First-principles data

Calculations on a single N-for-O substitution in a low-density model of amorphous InGaZnO<sub>4</sub> at 5.24 g/cm³ (site: O, original bonds: O–Ga 1.86 Å, O–Ga 1.88 Å, O–Zn 2.04 Å) with HSE06 (relaxed in HSE06) (remark: a learned potential made the glass; not checked against measurements, and a related check on crystals missed; the RPA puts such levels lower in energy; one site in one model) yield a (1-/1+) thermodynamic transition level below the conduction band edge of 1.04 eV. With r2SCAN+rVV10, we obtain for the reaction O-H* + RuCpEt(CO)2 → O-Ru(C5H5)(CO)2* + C2H6 (RuCpEt(CO)2 = dicarbonyl(cyclopentadienyl)(ethyl)ruthenium) at a full inhibitor layer of bis(dimethylamino)dimethylsilane (bound by SiMe2(NMe2)2 + H* → SiC4H12N* + C2H7N; 0.7 per nm²) on methylated amorphous SiO2 (a model of SiOCH), with 2.8 Si-CH3 and 1.4 OH per nm² (1.45 nm² cell) (remark: an unconfirmed saddle; one patch of a glass that a learned potential made; the slab may have a lower form) a d<sub>TS</sub>(H–C), reacting atoms of 1.22 Å, a d<sub>TS</sub>(Ru–O), reacting atoms of 3.00 Å, a d<sub>TS</sub>(O–H), reacting atoms of 1.58 Å and a d<sub>TS</sub>(Ru–C), reacting atoms of 2.52 Å. With r2SCAN+rVV10, we obtain for the reaction HfCl4 → HfCl3* + Cl* at a full inhibitor layer of CF3COOH (bound by CF3COOH → C2O2F3* + ½ H2; 6.3 per nm²) on bare Ru(0001) (1.57 nm² cell) (remark: not checked against measurements; the inhibitors move aside, over an unknown barrier) a ΔE‡ relative to the separated reactants of 1.79 eV, an activation energy from the adsorbed state of 2.15 eV, a change in transition-state energy due to the inhibitor (inhibited − uninhibited, most favorable site on each) of 4.61 eV and a ΔE, separated reactants → adsorbed products of -0.63 eV. Calculations on H in an interstitial position (H<sub>i</sub>) in cubic yttrium(III) oxide in Ia-3, cubic (charge 0, spin 1/2, about C3 symmetry, nucleus: O with 4 Y at 2.26 to 2.32 Å and 1 H at 2.51 Å, 2.51 Å from the atom with the most spin, mean of 3 alike) with HSE06 hybrid DFT (remark: this charge is never the stable one) yield a smallest-magnitude principal value of the ¹⁷O hyperfine tensor of -4.61 MHz, a principal component of A(¹⁷O) with the second-largest magnitude of -4.70 MHz, a largest-magnitude principal value of the ¹⁷O hyperfine tensor of -30.3 MHz and a core contribution to the ¹⁷O Fermi contact term of 7.11 MHz.